Computed values

At the r2SCAN+rVV10 level, Ti3RuO8 (titanium ruthenium oxide) in Immm shows an average volume per atom of 10.4 Å^3/atom.